Calculated properties

compound, case, theory, remark, result
clean TiN(100), "reaction MoO2Cl2 → MoO2Cl* + Cl* at a full inhibitor layer of octylphosphonic acid (bound by OctPO3H2 → PC8H18O3* + ½ H2; 5.0 per nm²), 1.78 nm² cell, gas at 10 Pa", transition-state theory on rev-vdW-DF2//r2SCAN+rVV10, "not checked against measurements; a higher saddle may lie on the way; no saddle was found; the product can fall back, so it assumes a further step that takes 1 s; the products lie above the transition state; with estimated vibrations", "log10 of the net rate per site in s⁻¹, ignoring competing reactions (250 °C) -20.2; log10 of the net rate per site in s⁻¹, ignoring competing reactions (400 °C) -18.9; log10 of the net rate per site in s⁻¹, ignoring competing reactions (550 °C) -18.0"
aminated monoclinic HfO2(001) surface with 3.8 NH2 and 3.8 OH groups per nm² (all in bridging sites), "reaction N-H* + HfCl4 → N-HfCl3* + HCl at a full inhibitor layer of butanethiol (bound by BuSH + NH2* → C4H9S* + NH3; 3.8 per nm²), less one molecule per cell,, 1.06 nm² cell", r2SCAN+rVV10, not checked against measurements; the slab has a lower form, reaction energy (from the separated reactants to the separated products) -0.14 eV
bare W(110) surface, "reaction Hf(NMe2)4 → C8H23HfN4* + H* (by C-H scission; Hf(NMe2)4 = tetrakis(dimethylamido)hafnium) at a full inhibitor layer of 1-hexene (bound by BuCHCH2 → C6H11* + ½ H2; 3.4 per nm²), 1.48 nm² cell, gas at 10 Pa", transition-state theory on rev-vdW-DF2//r2SCAN+rVV10, "not checked against measurements; assumes that the H is carried off; the inhibitors move aside, over an unknown barrier; with estimated vibrations", "log10 of the net rate per site in s⁻¹, ignoring competing reactions (150 °C) -16.3; log10 of the net rate per site in s⁻¹, ignoring competing reactions (250 °C) -14.5; log10 of the net rate per site in s⁻¹, ignoring competing reactions (350 °C) -13.2"
amorphous Al2O3 with 7.2 OH per nm², "reaction [C6H5N]H* + ZnEt2 → [C6H5N]ZnEt* + C2H6 (ZnEt2 = diethylzinc) at a full inhibitor layer of aniline (bound by aniline + OH* → C6H6N* + H2O; 4.5 per nm²), less one molecule per cell,, 1.11 nm² cell", rev-vdW-DF2//r2SCAN+rVV10, not checked against measurements; an unconfirmed saddle; one patch of a glass that a learned potential made; the slab has a lower form, transition-state energy (relative to the separated reactants) 1.04 eV
bare Ru(0001) surface, "tricarbonyl(trimethylenemethane)ruthenium adsorbed on a full inhibitor layer of butanoic acid (bound by nPrCOOH → C4H7O2* + ½ H2; 6.3 per nm²), 1.57 nm² cell", r2SCAN+rVV10, not checked against measurements, molecular adsorption energy (negative if bound) -0.35 eV
methyl-functionalized amorphous SiO2 (model of SiOCH) with 2.8 Si-CH3/nm² and 1.4 OH/nm², "tricarbonyl(trimethylenemethane)ruthenium adsorbed on a full inhibitor layer of (tert-butyl)(dimethylamino)dimethylsilane (bound by SiMe2(tBu)(NMe2) + H* → SiC6H15* + C2H7N; 0.7 per nm²), 1.45 nm² cell", transition-state theory on optB88-vdW//r2SCAN+rVV10, not checked against measurements; one patch of a glass that a learned potential made; the slab may have a lower form; with estimated vibrations, log10 of the rate constant of molecular desorption in s⁻¹ (150 °C) 9.7; log10 of the rate constant of molecular desorption in s⁻¹ (250 °C) 11.2; log10 of the rate constant of molecular desorption in s⁻¹ (350 °C) 12.2
bare Cu(111), "reaction Ru(PhEt)(Et-chd) → Ru(PhEt)* + Et-chd* (Ru(PhEt)(Et-chd) = (1-ethyl-1,4-cyclohexadiene)(ethylbenzene)ruthenium) at a full inhibitor layer of acetylacetone (enol) (bound by Hacac → C5H7O2* + ½ H2; 2.7 per nm²), less one molecule per cell,, 1.48 nm² cell, gas at 10 Pa", transition-state theory on r2SCAN+rVV10, "not checked against measurements; from a constrained structure, not a true saddle; the inhibitors move aside, over an unknown barrier; the top may be a constrained point on the way into the layer; with estimated vibrations", log10 of the prefactor of the reaction from the adsorbed state in s⁻¹ (250 °C) 15.9; log10 of the rate constant of the reaction from the adsorbed state in s⁻¹ (250 °C) 2.6
"β-Si3N4(0001) with 6.0 OH and 6.0 NH per nm², carrying the product of O-H* + Mo(PhEt)2 → O-Mo(PhEt)(PhEt·H)*", "H2 adsorbed, 1.50 nm² cell, gas at 10 Pa", transition-state theory on ωB97M-V//r2SCAN+rVV10, not checked against measurements; the reference surface relaxed to a lower form; the slab has a lower form, "log10 of the equilibrium fractional coverage by the intact molecule, ignoring reactions (250 °C) -7.6"